Calculated properties

Ac2MoO6 in I41/acd was studied in DFT-r2SCAN, where its density equals 7.28 g/cm³, its energy above competing phases equals -98 meV/atom and its cohesive energy equals 6.47 eV/atom.

Within DFT-r2SCAN, Ca2Si in P4/nmm is found to have a density of 2.08 g/cm³, an energy above competing phases of 103 meV/atom and a cohesive energy of 3.39 eV/atom. As measured, Ca2Si (PbCl2 type, Pnma) has a density of 2.17 g/cm³.

Within DFT-r2SCAN, W9C in Pmmn is found to have a density of 18.53 g/cm³, an energy above competing phases of 116 meV/atom, a cohesive energy of 7.85 eV/atom and a states at Fermi level of 0.48 per eV per atom.

Within DFT-r2SCAN, CrNb9O6 in P4mm is found to have a density of 7.37 g/cm³, a cohesive energy of 6.45 eV/atom and a states at Fermi level of 0.513 per eV per atom.

Within r²SCAN+rVV10, Ti2OSe2 in P-3m1 is found to have a density of 5.27 g/cm³, an energy above competing phases of 143 meV/atom, a cohesive energy of 5.47 eV/atom and a states at Fermi level of 0.74 per eV per atom.

Ta3VNi8Ga4 in Pm-3m was studied in DFT-r2SCAN, where its density equals 10.97 g/cm³, its energy above competing phases equals 37 meV/atom, its cohesive energy equals 5.17 eV/atom and its states at Fermi level equals 0.57 per eV per atom.

Ga2GeTe4 in C2 was studied in r²SCAN+rVV10, where its density equals 5.41 g/cm³, its energy above competing phases equals 76 meV/atom and its cohesive energy equals 3.09 eV/atom.

Within r²SCAN+rVV10, MnNi2Bi in P63/mmc is found to have a density of 10.43 g/cm³, an energy above competing phases of 189 meV/atom, a cohesive energy of 3.94 eV/atom and a states at Fermi level of 0.33 per eV per atom.

Cd2AlAsS2 in Pmn21 was studied in r²SCAN+rVV10, where its density equals 4.50 g/cm³, its energy above competing phases equals 3 meV/atom and its cohesive energy equals 3.35 eV/atom.

Ba2SnO3 in P63 was studied in DFT-r2SCAN, where its density equals 5.83 g/cm³, its energy above competing phases equals 107 meV/atom and its cohesive energy equals 4.99 eV/atom.

Within r²SCAN+U, CuAlCrO4 in Imma is found to have a density of 4.98 g/cm³ and an energy above competing phases of 27 meV/atom.

In2AsN in I4/mcm was studied in r²SCAN+rVV10, where its density equals 6.72 g/cm³, its energy above competing phases equals 281 meV/atom, its cohesive energy equals 3.26 eV/atom and its states at Fermi level equals 0.23 per eV per atom.

Within DFT-r2SCAN, NbWS4 in P-6m2 is found to have a density of 5.67 g/cm³, an energy above competing phases of 21 meV/atom, a cohesive energy of 5.41 eV/atom and a states at Fermi level of 0.15 per eV per atom.

Within DFT-r2SCAN, SmBiMn2Si2O10 in C2 is found to have a density of 6.05 g/cm³ and an energy above competing phases of 15 meV/atom.

Within DFT-r2SCAN, Mg2ZrCr in P4/nmm is found to have a density of 3.93 g/cm³, a cohesive energy of 3.13 eV/atom and a states at Fermi level of 0.337 per eV per atom.

Within DFT-r2SCAN, WFe6Si in P4/mmm is found to have a density of 9.70 g/cm³, an energy above competing phases of 103 meV/atom, a cohesive energy of 5.10 eV/atom and a states at Fermi level of 0.69 per eV per atom.